First-principles data

rhombohedral AlYO3 [R-3c], neutral Al antisite on the Y site, 40-atom cell, from the pure elements
functional: revTPSS
remark: doubtful: it includes the strain energy of another functional's geometry
E_form: 3.4 eV

monoclinic ScYN2 [P2/m], neutral vacant N site (site 2 of 4), 24-atom cell, from the pure elements
functional: MACE-MPA-0 (machine-learned potential)
E_form: 3.0 eV

monoclinic ordered In0.25Al0.75As0.75Sb0.25 [C2], neutral vacant As site (next to 2 Al and 2 In), 48-atom cell, from the pure elements
functional: TM
remark: doubtful: it includes the strain energy of another functional's geometry
E_form: 3.0 eV

SrCaAg2As2 [P-3m1], neutral Ag-on-As antisite, 24-atom cell, from the pure elements
functional: SevenNet-l3i5 (machine-learned potential)
E_form: 1.5 eV

SrPtGa6 [P4/mmm], neutral Ga vacancy (9-fold site), 32-atom cell, from the pure elements
functional: PBEsol
E_form: 1.4 eV

monoclinic Ga5N2P2Sb [Cm], neutral vacant Ga site (site 3 of 5), 30-atom cell, from the pure elements
functional: HSE06
remark: doubtful: it includes the strain energy of another functional's geometry
E_form: 2.9 eV

orthorhombic BiSF [Pnma], neutral F self-interstitial, 24-atom cell, from the pure elements
functional: vdW-DF2
remark: doubtful: it includes the strain energy of another functional's geometry
E_form: -0.2 eV

trigonal Mo3TaSe7Te [P3m1], neutral Te antisite on the Mo site (site 2 of 3), 36-atom cell, from the pure elements
functional: r2SCAN+rVV10
E_form: 4.8 eV

trigonal PtSeTe [P3m1], neutral vacant Se site (site 4 of 5), 45-atom cell, from the pure elements
functional: r2SCAN+D3(BJ)
E_form: 1.9 eV

trigonal AlCu2Ni3 [P-3], neutral Ni antisite on the Al site, 36-atom cell, from the pure elements
functional: r2SCAN
E_form: 1.8 eV

tetragonal ordered Ge0.25Si0.75 [P-4m2], neutral vacant Si site (site 5 of 5), 48-atom cell, Si-rich
functional: HSE06
remark: doubtful: it includes the strain energy of another functional's geometry
E_form: 3.1 eV

tetragonal ordered CdSe0.8Te0.2 [I-4], neutral Te self-interstitial, 30-atom cell, from the pure elements
functional: SevenNet-0+D3(BJ) (machine-learned potential)
E_form: 1.5 eV

CdZn4S5 [Cm], neutral S vacancy (site 2 of 5), 30-atom cell, from the pure elements
functional: r2SCAN+rVV10
E_form: 3.7 eV

trigonal GaBaNaF6 [P312], neutral F self-interstitial, 27-atom cell, from the pure elements
functional: HSE06
E_form: 0.6 eV

HgZn4S2Te3 [R3m], neutral Te-on-Hg antisite, 40-atom cell, from the pure elements
functional: PET-OMat-S+D3(BJ) (machine-learned potential)
E_form: 1.5 eV

tetragonal Zn2AuPt3 [P4/mmm], neutral vacant Pt site (next to 4 Au, 4 Pt and 4 Zn), 24-atom cell, from the pure elements
functional: r2SCAN
E_form: 0.8 eV

monoclinic TiHf2Mg3N6 [C2/m], neutral vacant Mg site (site 2 of 2), 36-atom cell, from the pure elements
functional: r2SCAN+rVV10+SOC
remark: doubtful: it includes the strain energy of another functional's geometry
E_form: 6.2 eV

cubic Mn2TaSi [Fm-3m], neutral vacant Si site, 32-atom cell, from the pure elements
functional: PBEsol
E_form: 5.3 eV

trigonal ordered In0.25Ga0.75P0.5As0.5 [P3m1], neutral vacant P site (next to 1 Ga and 3 In), 32-atom cell, from the pure elements
functional: r2SCAN
E_form: 2.5 eV

rhombohedral LaCsSTe [R3m], neutral vacant Cs site, 28-atom cell, from the pure elements
functional: HSE06
remark: doubtful: it includes the strain energy of another functional's geometry
E_form: 3.0 eV

In4As3Sb [Pmm2], neutral In vacancy (next to 3 As and 1 Sb), 32-atom cell, from the pure elements
functional: r2SCAN
remark: doubtful: the k-mesh, or the interpolation on it, may be too coarse
E_form: 3.1 eV

monoclinic In2Ti5 [C2/m], neutral interstitial H, 28-atom cell, Ti-rich
functional: PBEsol
E_form: -0.9 eV

hexagonal Al2RuHf6 [P-62m], neutral vacant Hf site (13-fold site), 27-atom cell, from the pure elements
functional: r2SCAN
E_form: 3.2 eV

tetragonal GaCuSiSe4 [I-4], neutral vacant Cu site, 35-atom cell, from the pure elements
functional: r2SCAN
E_form: 0.9 eV

Mg4Ag3Sn [R-3m], neutral Ag-on-Mg antisite (next to 7 Ag, 6 Mg and 1 Sn), 32-atom cell, from the pure elements
functional: PET-MAD-S 1.6 (machine-learned potential)
E_form: 0.4 eV

rhombohedral ordered W0.5Mo0.5 [R3], neutral vacant Mo site (12-fold site), 32-atom cell, Mo-rich
functional: HSE06
remark: doubtful: it includes the strain energy of another functional's geometry
E_form: 4.3 eV

tetragonal Li2RbSbSe4 [I-42m], neutral vacant Sb site, 64-atom cell, from the pure elements
functional: r2SCAN
E_form: 3.0 eV

trigonal Cu2NiCo [P3m1], neutral vacant Co site, 36-atom cell, from the pure elements
functional: r2SCAN
E_form: 1.6 eV

hexagonal ordered Hf0.5Zr0.5Sb0.5As0.5 [P6_3mc], neutral Sb antisite on the As site, 32-atom cell, from the pure elements
functional: r2SCAN
E_form: 1.6 eV

Ca3Pd2 [P4/mbm], neutral Ca vacancy (4-fold site), 30-atom cell, Pd-rich
functional: r2SCAN
E_form: 0.5 eV

Bi2Sb2S3Te3, neutral S vacancy (next to 1 Bi and 2 Sb) in a sheet, 20-atom cell, from the pure elements
functional: HSE06
remark: doubtful: it includes the strain energy of another functional's geometry
E_form: 1.2 eV

VHfS2Se2, neutral vacant Hf site in a sheet, 36-atom cell, from the pure elements
functional: LDA
remark: doubtful: it includes the strain energy of another functional's geometry
E_form: 5.6 eV